Formula & Space group & Theory & Remark & Calculated excess of the optical onset over the energy gap [eV] & Photon energy hν at the 10 per micron onset of direct absorption [eV] & Optical absorption coefficient for vertical transitions at a wavelength of 589 nm [per μm] & Photovoltaic efficiency limit of a 0.5 μm film from direct optical transitions [%] \\
\hline
Rb$_2$Ni$_2$PtSe$_4$ & Fmmm & r2SCAN+rVV10 shifted to the HSE06 gap & - & 0.27 & 2.20 & 4.9 & 19.0 \\
monoclinic V$_2$O$_3$ & - & r2SCAN+U shifted to the HSE06 gap & - & 0.09 & 2.53 & 0.00 & 17.5 \\
TlI & Cmcm & r2SCAN shifted to the HSE06 gap + spin-orbit coupling & - & 0.21 & 2.76 & 0.00 & 14.7 \\
FrCeAuS$_3$ & Cmcm & r2SCAN+rVV10 shifted to the HSE06 gap & - & 0.23 & 2.12 & 8.8 & 20.7 \\
ZrGeTe$_3$Se & Cmc2$_1$ & r2SCAN+rVV10 shifted to the HSE06 gap & - & 0.21 & 1.55 & 17 & 25.2 \\
PrTmS$_3$ & P2$_1$/m & r2SCAN shifted to the HSE06 gap & 4f levels left out & 0.87 & 3.44 & 0.55 & 11.8 \\
CsFeP$_2$S$_7$ & C2 & r2SCAN+rVV10 shifted to the HSE06 gap & - & 0.07 & 2.48 & 0.00 & 17.1 \\
Fr$_2$O$_2$ & Immm & r2SCAN+rVV10 shifted to the HSE06 gap & - & 0.84 & 4.49 & 0.00 & 4.2 \\